Simulation summary

crystal, space group, case, method, remark, result
amorphous porous organosilicate (SiCOH) with a 2:3 molar ratio of methyl groups to silicon (Si27C18O45H54 structural model), -, "reaction Si-O + H2 → Si-H + H-O of one molecule with one Si-O bond, for one 1.62 Å Si–O bond selected for low transition-state energy, attacked Si coordinated by 3 O and 1 C, leaving O by 2 Si, Si–O–Si angle 136°", r2SCAN on r2SCAN+rVV10 geometries, "barely checked against measurements; the glass is a bond-switching model; probably about 0.2 eV too low, to judge by coupled cluster on molecules", transition-state energy (relative to the free gas and the empty glass) 2.58 eV; activation barrier (from the molecule's lowest state beside the bond) 2.61 eV
α-cristobalite SiO2(101) surface with a single-silanol density of 4.9 nm⁻², -, "reaction O-BCl2* + H2O → O-BCl(OH)* + HCl (co-reactant's ligand exchange; following O-H* + BCl3 → O-BCl2* + HCl; the grafted B is bonded to one O of the surface), 1.63 nm² slab cell", transition-state theory on ωB97M-V//r2SCAN+rVV10, r2SCAN+rVV10 missed its lab check on barriers, "log10 of the rate constant of crossing the barrier in s⁻¹ (from the adsorbed state, 400 °C) 8.8"
a-InGaZnO4, -, "O atom (neighbours Ga at 1.87 Å (which has 4 O), Ga at 1.90 Å (4 O), In at 2.13 Å (5 O); 2.42 Å from the defect) at an O vacancy (charge +2; the missing O was bonded to 3 In and 1 Ga; nearest metals In at 2.2 Å, Ga at 2.4 Å, In at 2.4 Å, In at 2.6 Å and Ga at 3.4 Å)", r2SCAN ΔSCF, "not checked against measurements; a learned potential made the glass; without the cell's charged background, about 0.2 eV higher per unit of positive charge", core-level O 1s binding-energy shift (relative to its element's mean in the defect-free film) 1.12 eV
O solute in an interstitial site of the asymmetric Σ17 (61.9°) (1 -5 5)/(-7 -1 1) grain boundary of bcc Mo, -, "rank 51 among 60 sites, lowest MLIP energy first, solute density 0.71 nm⁻²", DFT (PBEsol), not checked against measurements, segregation energy from its most stable site in bulk Mo (negative if bound) -0.79 eV
zinc-blende GeSi, -, "interstitial boron (B_i), ordered model, q = +1, n_def = 1×10²⁰ cm⁻³, without phonon-carrier scattering", r2SCAN + T-matrix and Boltzmann transport, "this method missed its lab check on dopants that give free carriers; the real, disordered material conducts heat much less well", mean phonon-defect scattering rate from the force-constant change alone (0.5 THz) 0.0012 ns⁻¹; mean phonon-defect scattering rate from the force-constant change alone (1 THz) 0.027 ns⁻¹; mean phonon-defect scattering rate from the force-constant change alone (1.5 THz) 0.22 ns⁻¹; mean phonon-defect scattering rate from the force-constant change alone (2 THz) 1.4 ns⁻¹; mean phonon-defect scattering rate from the force-constant change alone (3 THz) 38 ns⁻¹; mean phonon-defect scattering rate from the force-constant change alone (4 THz) 89 ns⁻¹
"ZrO2, tetragonal, S.G. P42/nmc, cation sites 6.25% In and 6.25% Ta", -, "fully relaxed, single Zr28In2Ta2O64 SQS", HSE06 on r2SCAN+rVV10 geometries, the same calculation in r2SCAN+rVV10 missed its lab check, energy relative to the polar Pca21 phase 34.7 meV per formula unit
silicon-rich hydrogenated amorphous silicon nitride (SiN:H) with 13% H (modelled as Si52N56H16), -, "reaction Si-Si + HF → Si-F + H-Si of one molecule with one Si-Si bond, at one 2.6 Å bond picked for a low transition state, with the attacked Si bonded to 2 N and 2 Si, and the leaving Si to 1 N and 3 Si at angles of 109°, 112° and 126° to the bond", rev-vdW-DF2 on r2SCAN+rVV10 geometries, not checked against measurements; the glass is a bond-switching model, energy of the molecule beside the bond before it reacts (relative to the free gas and the empty glass) -0.67 eV
NiO(s), Fm-3m, etch reaction NiO(s) + 2 Hacac(g) → Ni(acac)2(g) + H2O(g), HSE06-D3(BJ)//r2SCAN+rVV10, only r2SCAN+rVV10 has a lab check's verdict; another spin state is close in energy, overall reaction energy per atom removed 0.63 eV